Formula & Space group & Theory & Result \\
\hline
BaRhZn2Ge & P4/mmm & DFT (r2SCAN) & interband contribution to ε2 at 0.5 eV 5.6; interband contribution to ε2 at 0.75 eV 9.3; interband contribution to ε2 at 1 eV 11; interband contribution to ε2 at 1.25 eV 13; interband contribution to ε2 at 1.5 eV 15; interband contribution to ε2 at 2 eV 14 \\
MgCo2Ga & P4/mmm & DFT (r2SCAN) & interband contribution to ε2 at 0.5 eV 33; interband contribution to ε2 at 0.75 eV 19; interband contribution to ε2 at 1 eV 22; interband contribution to ε2 at 1.25 eV 23; interband contribution to ε2 at 1.5 eV 26; interband contribution to ε2 at 2 eV 19 \\
LaInGe2 & P4/mmm & DFT (r2SCAN) & interband contribution to ε2 at 0.5 eV 77; interband contribution to ε2 at 0.75 eV 54; interband contribution to ε2 at 1 eV 42; interband contribution to ε2 at 1.25 eV 36; interband contribution to ε2 at 1.5 eV 25; interband contribution to ε2 at 2 eV 16 \\
Au5Zn3 & Immm & DFT (r2SCAN) & interband contribution to ε2 at 0.5 eV 97; interband contribution to ε2 at 0.75 eV 38; interband contribution to ε2 at 1 eV 19; interband contribution to ε2 at 1.25 eV 11; interband contribution to ε2 at 1.5 eV 6.5; interband contribution to ε2 at 2 eV 8.0 \\
HfTiMoCu & F-43m & DFT (r2SCAN) & interband contribution to ε2 at 3 eV 20; interband contribution to ε2 at 5 eV 8.5 \\
Ni6Ga2H & Fm-3m & DFT (r2SCAN) & interband contribution to ε2 at 0.5 eV 26; interband contribution to ε2 at 0.75 eV 35; interband contribution to ε2 at 1 eV 70; interband contribution to ε2 at 1.25 eV 80; interband contribution to ε2 at 1.5 eV 49; interband contribution to ε2 at 2 eV 23 \\
Ni4GaSn & Pmc2_1 & DFT (r2SCAN) & interband contribution to ε2 at 3 eV 8.6; interband contribution to ε2 at 5 eV 11 \\
Ni4CBi2 & I4/mmm & DFT (r2SCAN) & interband contribution to ε2 at 0.5 eV 64; interband contribution to ε2 at 0.75 eV 44; interband contribution to ε2 at 1 eV 36; interband contribution to ε2 at 1.25 eV 28; interband contribution to ε2 at 1.5 eV 28; interband contribution to ε2 at 2 eV 26 \\
Sc5Pd6Ga & Immm & DFT (r2SCAN) & interband contribution to ε2 at 0.5 eV 114; interband contribution to ε2 at 0.75 eV 47; interband contribution to ε2 at 1 eV 23; interband contribution to ε2 at 1.25 eV 13; interband contribution to ε2 at 1.5 eV 8.7; interband contribution to ε2 at 2 eV 6.2 \\
YMgCuAg & F-43m & DFT (r2SCAN) & interband contribution to ε2 at 0.5 eV 72; interband contribution to ε2 at 0.75 eV 36; interband contribution to ε2 at 1 eV 18; interband contribution to ε2 at 1.25 eV 11; interband contribution to ε2 at 1.5 eV 9.5; interband contribution to ε2 at 2 eV 4.9 \\
Ti3Co2Pd & P4/mmm & DFT (r2SCAN) & interband contribution to ε2 at 0.5 eV 81; interband contribution to ε2 at 0.75 eV 71; interband contribution to ε2 at 1 eV 32; interband contribution to ε2 at 1.25 eV 19; interband contribution to ε2 at 1.5 eV 17; interband contribution to ε2 at 2 eV 15 \\
Fe2Rh6B & Fm-3m & DFT (r2SCAN) & interband contribution to ε2 at 3 eV 14; interband contribution to ε2 at 5 eV 5.0 \\